Simulation summary

the gas-phase dissociative electron attachment e⁻ + SiH2(OiPr) → SiH2 + OiPr⁻ was studied in ωB97M-V//ωB97X-D3(BJ) (remark: not checked against measurements), where its Eth (thermochemical, 0 K) equals 1.91 eV. Within ωB97M-V//ωB97X-D3(BJ), the gas-phase dissociative ionization e⁻ + TaCl4(SMe) → TaCl3(SMe) + Cl⁺ + 2 e⁻ (remark: not checked against measurements) is found to have an Eth (thermochemical, 0 K) of 16.53 eV.